We ran DD-r2SCAN on a Cl-on-C substitution in 4H-CSi (ground-state configuration in each charge state) (remark: not checked against measurements) and found that its min eig(Pij), elastic dipole tensor, q = +2, EF − E_VBM = 0 (positive for expansion) is 9.5 eV, its intermediate principal value of the force dipole tensor (elastic dipole, positive for dilation of the crystal) in the +2 charge state, EF at the valence band top is 18.6 eV and its maximum eigenvalue of the elastic dipole tensor Pij for q = +2 and EF = E_VBM (positive = expansive) is 20.8 eV.
We ran hybrid DFT (HSE06) on the Cr interstitial in beta-N4Si3 (space group No. 176) (at the lowest point of the migration energy curve) (remark: the supercell may bias an open shell's anisotropy; not checked against measurements) and found that its min eig(Pij), elastic dipole tensor, q = +2, EF − E_VBM = 0 (positive for expansion) is 0.3 eV, its intermediate principal value of the force dipole tensor (elastic dipole, positive for dilation of the crystal) in the +2 charge state, EF at the valence band top is 0.8 eV and its maximum eigenvalue of the elastic dipole tensor Pij for q = +2 and EF = E_VBM (positive = expansive) is 9.9 eV.
When the Ar interstitial in HfO2 (space group No. 29) (at the lowest point of the migration energy curve) is calculated with hybrid DFT (HSE06) (remark: not checked against measurements), the lowest eigenvalue of the elastic dipole tensor in charge state 0 (positive for lattice expansion) is 17.3 eV, the second-largest principal component of the elastic dipole tensor for charge state 0 (positive if the defect expands the lattice) is 24.5 eV and the largest principal value of the elastic dipole tensor in charge state 0 (positive for lattice expansion) is 35.2 eV.
We ran hybrid DFT (HSE06) on an Os-on-In substitution in c-In2O3 (ground-state configuration in each charge state) (remark: the supercell may bias an open shell's anisotropy; not checked against measurements) and found that its min eig(Pij), elastic dipole tensor, q = +1, EF − E_VBM = 0 (positive for expansion) is -6.5 eV, its intermediate principal value of the force dipole tensor (elastic dipole, positive for dilation of the crystal) in the +1 charge state, EF at the valence band top is -5.2 eV and its maximum eigenvalue of the elastic dipole tensor Pij for q = +1 and EF = E_VBM (positive = expansive) is -4.4 eV.
When N on Si's site next to Sn on Si's site in diamond cubic Si (space group Fd-3m) (in its lowest form at each charge) is calculated with hybrid DFT (HSE06), the min eig(Pij), elastic dipole tensor, q = +1, EF − E_VBM = 0 (positive for expansion) is -9.3 eV, the intermediate principal value of the force dipole tensor (elastic dipole, positive for dilation of the crystal) in the +1 charge state, EF at the valence band top is -9.3 eV and the maximum eigenvalue of the elastic dipole tensor Pij for q = +1 and EF = E_VBM (positive = expansive) is -6.6 eV.
We ran DD-r2SCAN on the W interstitial in alpha-GaN (ground-state configuration in each charge state) (remark: not checked against measurements) and found that its min eig(Pij), elastic dipole tensor, q = +3, EF − E_VBM = 0 (positive for expansion) is 17.7 eV, its intermediate principal value of the force dipole tensor (elastic dipole, positive for dilation of the crystal) in the +3 charge state, EF at the valence band top is 31.5 eV and its maximum eigenvalue of the elastic dipole tensor Pij for q = +3 and EF = E_VBM (positive = expansive) is 31.8 eV.
We ran hybrid DFT (HSE06) on a S-on-O substitution in α-quartz O2Si (space group No. 154) (ground-state configuration in each charge state) (remark: the supercell may bias an open shell's anisotropy; not checked against measurements) and found that its min eig(Pij), elastic dipole tensor, q = +1, EF − E_VBM = 0 (positive for expansion) is -0.7 eV, its intermediate principal value of the force dipole tensor (elastic dipole, positive for dilation of the crystal) in the +1 charge state, EF at the valence band top is 1.0 eV and its maximum eigenvalue of the elastic dipole tensor Pij for q = +1 and EF = E_VBM (positive = expansive) is 6.4 eV.
We ran DD-r2SCAN on Ni on Zr's site in monoclinic ZrO2 (space group P21/c) (in its lowest form at each charge) (remark: the supercell may bias an open shell's anisotropy; not checked against measurements) and found that its min eig(Pij), elastic dipole tensor, q = -2, EF − E_VBM = 0 (positive for expansion) is -4.5 eV, its intermediate principal value of the force dipole tensor (elastic dipole, positive for dilation of the crystal) in the -2 charge state, EF at the valence band top is -0.1 eV and its maximum eigenvalue of the elastic dipole tensor Pij for q = -2 and EF = E_VBM (positive = expansive) is 7.6 eV.